MnSc₂TeO₈ [Cmmm], 600 K
functional: r²SCAN+U
median free path ℓ of the phonons that carry heat: 21 nm
median vg of heat-carrying phonons: 3.9 km/s
median lifetime of the phonons responsible for heat conduction: 5.2 ps

Tm(SO₄)(OH) [P2₁/c], 300 K
functional: r²SCAN
median free path ℓ of the phonons that carry heat: 25 nm
median vg of heat-carrying phonons: 2.3 km/s
median lifetime of the phonons responsible for heat conduction: 7.8 ps

SrCaF4 [P4/mmm], at 600 K
functional: r²SCAN
median free path ℓ of the phonons that carry heat: 6.3 nm
median vg of heat-carrying phonons: 3.0 km/s
median lifetime of the phonons responsible for heat conduction: 1.9 ps

LuV₂O₆ [P-1], 600 K
functional: r²SCAN+U
median free path ℓ of the phonons that carry heat: 15 nm
median vg of heat-carrying phonons: 2.8 km/s
median lifetime of the phonons responsible for heat conduction: 5.1 ps

Sr₃AgSbO₆ [R-3c], 300 K
functional: r²SCAN
median free path ℓ of the phonons that carry heat: 14 nm
median vg of heat-carrying phonons: 2.4 km/s
median lifetime of the phonons responsible for heat conduction: 5.2 ps

LiMn₄O₈ [P2₁2₁2₁], 300 K
functional: r²SCAN+U
median free path ℓ of the phonons that carry heat: 110 nm
median vg of heat-carrying phonons: 4.0 km/s
median lifetime of the phonons responsible for heat conduction: 27 ps

Cu₂NiMn₃O₈ [R-3m], 300 K
functional: r²SCAN+U
median free path ℓ of the phonons that carry heat: 25 nm
median vg of heat-carrying phonons: 3.0 km/s
median lifetime of the phonons responsible for heat conduction: 6.5 ps

GaAl3As4 [P-43m], at 600 K
functional: r²SCAN
median free path ℓ of the phonons that carry heat: 140 nm
median vg of heat-carrying phonons: 2.8 km/s
median lifetime of the phonons responsible for heat conduction: 44 ps